Within r²SCAN+rVV10, I-42d ZnSiAs2(100) on Cmcm InPO4(011) is found to have a work of separation of 1.19 J m-2, a d_min (film–substrate) of 2.08 Å and an interfacial dipole of -0.786 eV.